First-principles data

Q: What does PBEsol on r2SCAN+rVV10 geometries give for a substrate-free ZrO2 film 6 cation layers thick, cut parallel to the (111) plane of the monoclinic P21/c crystal (bare slab, 2 La_Zr + 1 V_O per 49 Å² cell, La in the middle layers) (remark: not checked against measurements)?
A: The E_sol (from h-La2O3, releasing m-ZrO2) is 0.735 eV per La and the absolute value of the change in the vacuum potential jump on dopant incorporation is 0.41 eV.

Q: What does r2SCAN on r2SCAN+rVV10 geometries give for a substrate-free Hf0.5Zr0.5O2 film 6 cation layers thick, cut parallel to the (001) plane of the monoclinic P21/c crystal (Hf and Zr in alternate planes, 2×1 cell, bare, doped with 1 La for Hf and 1 interstitial H per 53 Å² cell, dopants in the middle layers) (remark: not checked against measurements)?
A: The dopant solution energy (H2O and hexagonal La2O3 consumed, monoclinic HfO2 formed) is 0.421 eV per La.

Task: estimate the r2SCAN on r2SCAN+rVV10 geometries result for a substrate-free HfO2 film 6 cation layers thick, cut parallel to the (-111) plane of the monoclinic P21/c crystal (both faces carrying 2 H2O each, La-doped (2 La for Hf, 1 V_O) per 44 Å² cell, dopants in the outermost cation plane) (remark: not checked against measurements; includes a lasting rearrangement of the host).
Answer: E_sol (from h-La2O3, releasing m-HfO2) -0.138 eV per La